Computed values

At the PBEsol level, rhombohedral HgMnTe2 (R-3m) shows a bulk modulus of 37 GPa.
According to SevenNet-0 (machine-learned potential), Ba3CaAu2O4Cl2 (Pm) has a bulk modulus of 53 GPa.